InTi8 in I4/mmm, (100) surface plane, t_film = 4.4 Å by GGA-PBEsol → density of states within about 0.2 eV of the Fermi energy 2.041 states/eV per atom
TaHfCa2N4 in P2/m, neutral native N interstitial (N_i), 32-atom cell, chemical potentials of the pure elements by HSE (remark: doubtful: it includes the strain energy of another functional's geometry) → energy of formation 2.7 eV
FeSO4 in Pmn21, neutral vacancy on the O sublattice (V_O) (site 2 of 3), 24-atom supercell by r²SCAN+rVV10 (remark: not the ground state) → cell spin magnetic moment 16 μB, highest spin magnetic moment among all atomic sites 3.601 μB
Cs2GeF2Cl4 in I4/mmm, Al substitutional on Ge (Al_Ge), on 1 of 4 sublattice sites by HSE → theoretical largest gap near E_F 4.271 eV, theoretical electronic gap between occupied and empty levels 0.045 eV, highest spin magnetic moment among all atomic sites 0.193 μB
Nb8As3P5 in Cmm2, neutral P vacancy (site 1 of 3), 32-atom cell by HSE12s → density of states within about 0.4 eV of the Fermi energy 0.264 states/eV per atom
CaSr2BaTe4 in P2/m by HSE → theoretical largest gap near E_F 2.378 eV, theoretical electronic gap between occupied and empty levels 2.378 eV
ZrHfGe2 in Pmc21, (010) surface plane, t_film = 5.3 Å by GGA-PBEsol → density of states within about 0.2 eV of the Fermi energy 1.184 states/eV per atom
SnNb2 in I4/mmm, (001) surface plane, t_film = 4.5 Å by r²SCAN → nearest-neighbor distance averaged over all atoms 2.563 Å, film thickness measured between the outermost atomic centers 2.448 Å, shortest interatomic distance 2.448 Å